Simulation summary

We ran PET-OMat-S (machine-learned potential) on the (110) surface of CuSn4 in Ccce (11.4 Å film) and found that its E_surf is 0.41 J/m2.